With DFT (PBEsol), we obtain for LaRuGe3 (I4mm) (r2SCAN structure) a specific Sharvin conductance, (001) plane of 0.501 ×10¹⁵ S/m², a specific Sharvin conductance, (100) plane of 0.342 ×10¹⁵ S/m², a specific Sharvin conductance, (110) plane of 0.336 ×10¹⁵ S/m², a specific Sharvin conductance, (101) plane of 0.381 ×10¹⁵ S/m² and a specific Sharvin conductance, (111) plane of 0.359 ×10¹⁵ S/m².
Calculations on Mg on Si's site next to interstitial C in 4H-SiC (P63mc) (4H polytype, charge 0, C1 symmetry, local vibrational mode: the 2nd highest of 2, an asymmetric Si-C-Si stretch, in a phonon gap) with HSE06 at r2SCAN's lattice (remark: its lab check passed, but had no case like this; the structure may be metastable in r2SCAN) yield a harmonic vibrational frequency of 682 cm-1.
Calculations on an O atom (neighbours Ga at 1.89 Å (which has 4 O), Ga at 1.89 Å (4 O), Ga at 1.90 Å (4 O); 2.45 Å from the defect) at an O vacancy (charge +1; the missing O was bonded to 3 Ga; nearest metals Ga at 1.8 Å, Ga at 2.0 Å, Ga at 2.3 Å, Ga at 3.2 Å and Ga at 3.7 Å) in amorphous Ga-Zn oxide (Ga:Zn = 5:1) with HSE06 on r2SCAN geometries (remark: not checked against measurements; a learned potential made the glass; this form is never the stable one in HSE06) yield a ¹⁷O a_iso of -81.0 MHz, a ¹⁷O hyperfine principal value (smallest in magnitude) of -71.0 MHz, an intermediate-magnitude ¹⁷O A-tensor principal component of -72.0 MHz and an oxygen-17 principal hyperfine parameter A of largest magnitude of -100 MHz.
Calculations on cyclo-CH2CH2CH2CH2CH2CH adsorbed on the N/Ti-terminated TiN(100) surface with optB88-vdW//rev-vdW-DF2 (remark: the same calculation in rev-vdW-DF2 missed its lab check) yield a formation energy ΔE_f with respect to gaseous CH4 and H2 of 4.03 eV.